First-principles data

[DFT-r2SCAN] near-interfacial oxygen vacancy in the HfSiO4/Si(001) system, 0.8 Å past interface 1, in the a-HfSiO4 film covering the top (001) face of Si, site's bonded neighbours: 2 Si (remark: one site in one model; a nearby site is lower; a lower state of another sort isn't counted; a lower structure may be missing; the same calculation in HSE06 missed its lab check): U_eff = E(q+1) + E(q−1) − 2E(q) at q = +1 = -0.67 eV
[DD-r2SCAN + one-dimensional multiphonon theory with HSE06 coupling] α-quartz GeO2, Mg atom occupying a Ge lattice site, total spin moment of 1 μB in the +1 charge state and 0 μB in the 0 charge state (remark: it has rearranged away from the named sites; the same atoms are lower as another defect; from an extrapolated curve; such values missed their lab check badly, and real capture can be far faster): direct multiphonon-emission cross section for valence-band hole capture at room temperature, q = 0 = 9.2e-20 cm²
[PBEsol on HSE06 geometries] hexagonal La2O3 (space group #164), pair made of the H interstitial and an Y atom occupying a La lattice site, charge 0, spin 1/2, about Cs symmetry, nucleus: O with 1 Y at 2.24 Å, 3 La at 2.38 to 2.46 Å and 1 H at 2.56 Å, 2.56 Å from the atom with the most spin (remark: this charge is never the stable one): isotropic hyperfine interaction with the oxygen-17 nucleus = -5.81 MHz, A_dip(¹⁷O) (A∥ = A_iso + 2A_dip) = -7.01 MHz, ¹⁷O quadrupole coupling constant = -0.47 MHz, spin-up minus spin-down electron count in the atom's Voronoi cell = 0.043 electrons
[rev-vdW-DF2] the reaction HiPr-amd* → iPr-amd* + H* on Ni/Si-terminated NiSi(010) (axes b < a < c), HiPr-amd: N,N'-diisopropylacetamidine, iPr-amd: N,N'-diisopropylacetamidinate (remark: this method missed its lab check): activation energy (Ea) relative to the adsorbed reactant state = 1.03 eV, energy of the activated complex relative to the reactant in the gas phase = -1.29 eV
[r2SCAN+rVV10//rev-vdW-DF2] the reaction CH3NH* → CH3N* + H* on Al-terminated Ni2Al3(10-11) (remark: the same calculation in rev-vdW-DF2 missed its lab check): activation energy (Ea) relative to the adsorbed reactant state = 1.60 eV
[ωB97M-V/SMD//B3LYP-D4] aqueous cleavage of the Si-O bond of Si(OH)2-O in the ring Si(OH)2O(SiH2O)3 (a cluster model of SiO2) by HO2⁻ (keeping its O-O bond), associative attack at 1 molar etchant, with 3 more water molecules included explicitly (remark: this method missed its lab check): effective activation Gibbs energy at 25 °C (maximum rise above the lowest preceding minimum, reactants included) = 57.7 kJ mol⁻¹, log10 k (Eyring, per bond, k in s⁻¹, 25 °C, 1 M etchant) = 2.7, log10 of the dilute-limit bimolecular TST rate constant per bond in M⁻¹ s⁻¹ at 25 °C = 6.1
[HSE06 ΔSCF on r2SCAN+rVV10 geometries] Cl-covered Si(100)-p(2×1) with all dimers doubly occupied (one Cl per dimer Si), surface Si atom (bonded to 3 Si, and to C of the adsorbate; 1.9 Å below the adsorbate-free surface's top heavy atom) beside reacted Hf(MeCp)2Me(OMe) (split into C13H17ClHfO (with Cl from the slab, with no bond to the surface) and CH3 (on Si)), adsorbate coverage of 0.42 per nm² (remark: its lab check passed, but had no case like this; other products may be lower): Si 2p3/2 core ionization energy (relative to the vacuum level of the surface with no adsorbate, calibrated using one experimental peak) = 105.14 eV, Si 2p3/2 core-level shift with respect to the substrate line = 0.07 eV
[r2SCAN on HSE06 geometries] o-HfO2 (space group #29), pair made of a Sc atom occupying a Hf lattice site and a N atom occupying an O lattice site, charge +1, spin 1/2, on the O site with 3 Hf at a mean 2.10 Å, about C1 symmetry, nucleus: O with 4 Hf at 2.12 to 2.29 Å, 2.5 Å from the atom with the most spin (remark: the electron may be partly the host's own): ¹⁷O quadrupole coupling constant = -1.49 MHz, spin-up minus spin-down electron count in the atom's Voronoi cell = 0.017 electrons
[DFT-r2SCAN] amorphous Ga-Zn mixed oxide with a molar Ga-to-Zn ratio of 2:1, 14 O atoms (those within 4 Å of the defect) at interstitial H (charge -1; as H on metal; nearest metals Zn at 1.6 Å, Ga at 1.9 Å, Ga at 2.9 Å, Ga at 2.9 Å and Ga at 3.0 Å) (remark: not checked against measurements; a learned potential made the glass; usually not the lowest form at this charge; without the cell's charged background, about 0.2 eV higher per unit of positive charge): average initial-state O 1s core-level binding energy shift relative to the same atoms in the defect-free structure = -0.25 eV
[DFT-r2SCAN] amorphous-phase In2O3, O atom (bonded to 4 In; 3.55 Å from the defect) at an O vacancy holding two H (charge +2; as one H on metal and a hydroxyl; the missing O was bonded to 4 In; nearest metals In at 2.1 Å, In at 2.1 Å, In at 2.4 Å, In at 2.6 Å and In at 3.5 Å) (remark: not checked against measurements; a learned potential made the glass; without the cell's charged background, about 0.2 eV higher per unit of positive charge; with the core hole its sign may differ): initial-state O 1s core-level shift (CLS) from the mean O binding energy in the defect-free film = 0.54 eV, initial-state contribution to the O 1s binding energy shift, referenced to the same atom with no defect present = 0.29 eV
[r2SCAN + harmonic transition-state theory] W (space group #223), interstitial I diffusion, I2 pressure of 1 bar, dilute limit assumed, compound phases excluded (remark: not checked against measurements; the small cell strains the interstitial, raising its energy; the small cell strains the saddle, raising its energy): common logarithm of the permeability coefficient in atoms per metre per second at 100 °C = -157.2, common logarithm of the permeability coefficient in atoms per metre per second at 400 °C = -79.6, common logarithm of the permeability coefficient in atoms per metre per second at 800 °C = -43.6
[LDA on r2SCAN+rVV10 geometries] a shorted capacitor of wurtzite AlN (0001) between Pt(111) electrodes, 8 cation planes thick, fcc Pt strained to fit the film, single domain, with 1/3 O added for each outermost cation at its top interface, polarized toward the top interface (remark: the same calculation in HSE06 missed its lab check; an electrode reconstructed; an interface reacted): electron barrier Φe at the interface with negative bound polarization charge = 3.06 eV, electron Schottky barrier height with polarization pointing toward the interface = 1.83 eV, hole SBH at the interface on the tail side of the polarization vector = 1.22 eV, hole barrier height for polarization directed toward the interface = 2.45 eV
[rev-vdW-DF2] elementary step cyclo[C(CC)CCCHCH]_ads → CHCHC(CC)CC_ads at the Al/Ru-terminated RuAl(110) surface: C–C distance at the transition state (breaking bond) = 1.94 angstrom, imaginary frequency of the transition state (magnitude, rigid slab) = 383 cm⁻¹, total net Bader charge of the adsorbed species in the TS geometry = -2.21 e, ZPE correction to Ea,fwd = -0.10 eV
[r2SCAN+rVV10] amorphous InGaZnO4 surface with 6.9 OH groups per nm², band of the Al-O stretch of OH bonded to Al and In (2 modes per cell) at the reacting site before the step O-H* + O-AlMe2* → (O)2AlMe* + CH4 (earlier: AlMe3 monomer binds at O-H and loses Me as CH4), 1.2 nm² surface cell (remark: such values missed their lab check in r2SCAN+rVV10; one small patch, and a learned potential made the glass; noisy force constants): intensity-weighted mean harmonic frequency = 522 cm⁻¹, vibrational wavenumber in the harmonic approximation with hydrogen exchanged for deuterium = 486 cm⁻¹
[DFT-r2SCAN] amorphous 2:1:3 indium-gallium-zinc oxide, Zn atom (bonded to 4 O; 3.27 Å from the defect) at an O vacancy (charge 0; the missing O was bonded to 1 In, 1 Ga and 1 Zn; nearest metals Ga at 1.7 Å, Zn at 1.7 Å, In at 2.2 Å, In at 3.0 Å and Zn at 3.3 Å) (remark: such values missed their lab check; a learned potential made the glass): QCC C_Q for Zn-67 = 22.7 MHz, quadrupole asymmetry parameter η = 0.78
[r2SCAN with semicore states] amorphous In-Zn mixed oxide with a molar In-to-Zn ratio of 1:1, Zn atom (bonded to 4 O at 1.92 to 2.10 Å), quenched sample no. 5, free of defects (remark: such values missed their lab check; a learned potential made the glass): QCC C_Q for Zn-67 = 18.9 MHz
[r2SCAN+rVV10] α-PbO2-type TiO2 with 1 Dy for Ti and 1 F for O in 16 formula units, lowest arrangement found, stress-free, space group P1 (remark: not checked against measurements; the α-PbO2-type cell's phonons weren't tested): mean Ti–X distance (X = bonded atom) = 1.939 angstrom, Ti effective coordination number = 5.4, mean Dy–X distance (X = bonded atom) = 2.186 angstrom, Dy effective coordination number = 5.8
[r2SCAN+rVV10//rev-vdW-DF2] the reaction TiCpCl3* + SiI3* → TiCpCl2* + SiClI3* on Si/Ti-terminated C54-TiSi2(131) (axes a < b < c) (remark: the same calculation in rev-vdW-DF2 missed its lab check; only an estimate, as no saddle converged; a reactant or product has no intact minimum): transition-state energy relative to the separately adsorbed reactants = 1.87 eV
[r2SCAN with half a core hole] amorphous 2:3:1 indium-gallium-zinc oxide, O atom (neighbours Zn at 1.96 Å (which has 4 O), In at 2.11 Å (5 O), In at 2.23 Å (6 O), In at 2.46 Å (5 O); 2.14 Å from the defect) at an O vacancy (charge +2; the missing O was bonded to 2 In and 1 Ga; nearest metals In at 1.7 Å, Ga at 2.1 Å, In at 2.5 Å, Ga at 2.8 Å and Zn at 3.0 Å), broadening = 1 eV, energy calibrated to expt. ZnO peak (remark: such values missed their lab check; a learned potential made the glass; includes a lasting rearrangement of the glass): oxygen K-edge XAS onset (0.25 Mb cross-section threshold) = 531.32 eV, centre of gravity of the oxygen K-edge X-ray absorption spectrum over 528–548 eV = 538.16 eV, energy of the 1st of 2 peaks in the oxygen K-edge X-ray absorption spectrum = 532.7 eV, energy of the 2nd of 2 peaks in the O K-edge XANES = 538.4 eV
[TASK] H_i near the SiO2/Si-strained Si0.75Ge0.25(110) interface, Si0.75Ge0.25 side of interface 1, 0.3 Å in, coordinated by 2 Si when charged +1 and by 1 Si when charged -1 (remark: one site in one model; its rebonding leaves an atom further out short of a bond; the same calculation in HSE06 missed its lab check): U_eff = E(q+1) + E(q−1) − 2E(q) at q = 0 = -0.55 eV
[B3LYP-D4/C-PCM with no outer waters] aqueous [Pd(HSO4)(H2O)3]⁺ ion, square planar, singlet, ligand bound by 1 sulfuryl O, protonated at sulfuryl O; ligand, in any protonation state: sulfate: bond length r(O-H) at the H bearing the most positive charge = 0.976 angstrom, vibrational zero-point energy = 278.6 kJ mol⁻¹, CN(Pd) = 4
[PBEsol on r2SCAN geometries] an extra Ge atom in amorphous W50Si20N30, relaxed from the largest voids, mean over sites (remark: not checked against measurements; a learned potential made the glass; the glass settled further at some sites): solution energy with respect to elemental bulk Ge = 0.18 eV
[r2SCAN on HSE06 geometries] alpha-quartz SiO2 (space group #154), pair made of the Cu interstitial and a Ga atom occupying a Si lattice site, charge +1, spin 1/2, about C1 symmetry, nucleus: Ga with 4 O at 1.74 to 1.91 Å, part of the defect, 2.8 Å from the atom with the most spin (remark: the sign means little, as η is near 1): ⁶⁹Ga quadrupole coupling constant = 47.5 MHz
[DFT-r2SCAN] Zr-for-Al substitution at the Σ5 (310)[001] STGB of θ-CuAl2, solute on the Al site 2.2 Å away from the interface plane, boundary area of 0.91 nm² per solute atom (remark: not checked against measurements): segregation energy relative to a substitutional site in bulk CuAl2 (negative = favorable segregation) = 0.08 eV